At the r2SCAN level, Sc3Ge (Cmcm) shows a net moment of 0.0 μB/atom. According to HSE06, K₃TlSc₂S₆ (potassium thallium scandium sulfide) (C2/m, no. 12) has a theoretical least direct gap of 2.26 eV, a density of 3.51 g/cm³ and an energy above competing phases of 55 meV/atom. According to r2SCAN, Cd₄Ta₂O₉ (cadmium tantalum oxide) (P-3c1, no. 165) has a volume of 13 Å³/atom. At the rev-vdW-DF2 level, 1T-titanium disulfide (P-3m1, no. 164) shows a density of 3.30 g/cm³ and an energy above competing phases of -18 meV/atom. Experimentally, TiS2 (P-3m1) has a density of 3.27 g/cm³ (C6). At the r2SCAN level, Ba3SrCu2Se4 (P-1) shows an energy of formation of -1.9 eV/atom. At the r2SCAN+rVV10 level, HgBe₄Se₅ (mercury beryllium selenide) (Cc, no. 9) shows a volume of 19 Å³/atom. According to r2SCAN+rVV10, Bi₄OTe₃IF₃ (P3m1, no. 156) has an energy of formation of -1.1 eV/atom. At the r2SCAN level, KSr₃RuO₆ (potassium strontium ruthenium oxide) (R-3c, no. 167) shows a shear modulus of 49 GPa and a Young's modulus of 125 GPa.